PET-OMAD-S (machine-learned potential) gives monoclinic Ga3ZnTi2 (space group P2/m, No. 10) a cell volume per atom of 14.9 Å3/atom.
BEEF-vdW gives tetragonal PtCaBa (space group P4/nmm, No. 129) (remark: doubtful: it includes the strain energy of another functional's geometry) a formation energy of -0.71 eV atom⁻¹.
r2SCAN+SOC gives the (110) surface of VRuRhZn (space group F-43m) (8.4 Å film) a computed energy gap of 0.00 eV.
DFT (LDA) predicts that monoclinic BiGaSr4 (space group C2/c, No. 15) has a density of states N(E) averaged over approximately EF ± 0.4 eV of 0.777 states/eV per atom.
MS0 predicts that monoclinic MoTa (space group C2/m, No. 12) (remark: doubtful: it includes the strain energy of another functional's geometry) has a formation energy of -0.16 eV atom⁻¹.
DFT-r2SCAN gives a (10-10)-oriented trigonal MgBa2F6 surface (space group P-3m1, No. 164) (5.0-Å-thick slab) a computed lowest direct band-gap energy E_dir of 5.481 eV.
SevenNet-l3i5 (machine-learned potential) gives a neutral Zn_Mg center in orthorhombic Zn2MgTe3 (space group Cmc2_1, No. 36) (24-atom cell, chemical potentials of the pure elements) an energy of formation of 0.82 eV.
DFT-r2SCAN gives tetragonal SnInCo (space group P4/mbm, No. 127) a density of states N(E) averaged over approximately EF ± 0.4 eV of 0.633 states/eV per atom.
DFT-r2SCAN predicts that a (110)-oriented cubic GaCuZr surface (space group F-43m, No. 216) (8.4-Å-thick slab) has a work function φ of 3.94 eV.
DFT-HSE06 gives monoclinic Mg7NaC12 (space group C2/m, No. 12) (dopants close together) (remark: doubtful) a computed occupied-unoccupied gap of 0.098 eV.
OFR2 predicts that a Sc_Zr center in cubic zirconium carbide (sublattice concentration 1/16) (remark: doubtful: it includes the strain energy of another functional's geometry) has a substitutional energy of 0.92 eV.
DFT-HSE06 predicts that a (100)-oriented tetragonal Ga3NiSr surface (space group I4mm, No. 107) (4.3-Å-thick slab) has a density of states N(E) averaged over approximately EF ± 0.2 eV of 0.532 states/eV per atom.
r2SCAN+SOC predicts that a (100)-oriented monoclinic W8Ta2Ti surface (space group C2/m, No. 12) (15.6-Å-thick slab) has a γ_surf of 3.64 J/m2.
DFT-HSE06 gives an Au_Pd center in orthorhombic Sn4PdPtCa2 (space group Amm2, No. 38) (sublattice concentration 1/4) a substitutional energy of 1.08 eV.
HISS gives a slab cut parallel to the (100) plane of Y2MgS3 (approximately 8 Å thick, {110} in cubic notation, with lanthanum replacing the outermost yttrium) a work function φ of 2.21 eV.
DFT (LDA) predicts that a neutral H_i center in monoclinic In8Te2Se3S3 (space group Pm, No. 6) (periodic cell with 32 atoms) (remark: doubtful: the moment doesn't fit the electron count, so bands are partly filled on this k-mesh) has a net μ_spin per cell of 0.645 μ_B and a maximum local spin moment of 0.255 μ_B.
DFT-r2SCAN predicts that a neutral Al_i center in monoclinic AlIn4P4Sb (space group Cm, No. 8) (30-atom cell, chemical potentials of the pure elements) (remark: doubtful) has an energy of formation of 2.64 eV.
HSE12s predicts that a (110)-oriented tetragonal Ni2PdCo surface (space group P4/mmm, No. 123) (9.1-Å-thick slab) (remark: doubtful: the cells may be in different spin or electronic states, so their differences needn't come from the stated change) has a density of states N(E) averaged over approximately EF ± 0.2 eV of 0.200 states/eV per atom, an electron spin polarization in an energy window around EF of -18.73 % and a maximum local spin moment of 2.433 μ_B.
DFT-r2SCAN gives a (001)-oriented cubic InRh4Se8 surface (space group F-43m, No. 216) (10.5-Å-thick slab) a γ_surf of 0.37 J/m2.
PET-MAD-S 1.6 (machine-learned potential) predicts that trigonal Al2Ga2YLa (space group P-3m1, No. 164) has a bulk elastic modulus of 70 GPa.
HSE06+D3(BJ) gives Sb substituting for Te (site 1 of 4) in HfTiSe2Te2 (space group P3m1) (1 in 12) a density of states N(E) averaged over approximately EF ± 0.4 eV of 0.260 states/eV per atom.
r2SCAN+SOC gives a Mg_Ga center (next to 3 As and 1 P) in monoclinic AlGa2PAs2 (space group C2, No. 5) (sublattice concentration 1/12) (remark: doubtful: it includes the strain energy of another functional's geometry) a substitutional energy of 0.64 eV.
rVV10 predicts that a Ta_Nb center in orthorhombic NbTe5 (space group Cmcm, No. 63) (sublattice concentration 1/6) has a density of states N(E) averaged over approximately EF ± 0.4 eV of 0.519 states/eV per atom.
DFT-HSE06 gives ZrGe2N4 (space group R3m) a computed widest gap in the density of states around EF of 2.073 eV and a computed occupied-unoccupied gap of 2.073 eV.
PET-OMat-S (machine-learned potential) gives Ti2CoGe (space group Pmc21) a Debye temperature from elastic constants of 414.7 K.
DFT-r2SCAN predicts that As substituting for S (site 2 of 2) in Rb2Ag2GeS4 (space group C2/c) (1 in 16) has a computed widest gap in the density of states around EF of 1.370 eV and a computed occupied-unoccupied gap of 0.714 eV.
PET-OMat-S (machine-learned potential) predicts that a neutral V_Ag center in tetragonal Ag2La5Sb (space group I4/mcm, No. 140) (32-atom cell, chemical potentials of the pure elements) has an energy of formation of 1.03 eV.
DFT-r2SCAN predicts that a slab cut parallel to the (10-11) plane of GaIn2Sr4 (about 14 Å thick, orientation given in the ordered crystal's axes, with barium in place of the outermost strontium) has a density of states N(E) averaged over approximately EF ± 0.2 eV of 0.964 states/eV per atom.
DFT-HSE06 predicts that a neutral V_Cu center (next to 4 In and 8 Ni) in monoclinic In4Cu3Ni5 (space group P2/m, No. 10) (24-atom cell, chemical potentials of the pure elements) (remark: doubtful: it includes the strain energy of another functional's geometry) has an energy of formation of 1.24 eV.
DFT-HSE06 gives a (11-20)-oriented rhombohedral PtFe5 surface (space group R-3m, No. 166) (5.8-Å-thick slab) (remark: not the ground state) a net spin moment of 2.79 μB/atom.
vdW-DF-C09 gives a neutral Zr_Pd center in tetragonal Pd2Zr (space group I4/mmm, No. 139) (periodic cell with 27 atoms) a density of states N(E) averaged over approximately EF ± 0.4 eV of 0.571 states/eV per atom.
SCAN+rVV10 predicts that a neutral V_Sn center in rhombohedral SnPd2Sc2 (space group R-3m, No. 166) (35-atom cell, chemical potentials of the pure elements) (remark: doubtful: it includes the strain energy of another functional's geometry) has an energy of formation of 3.62 eV.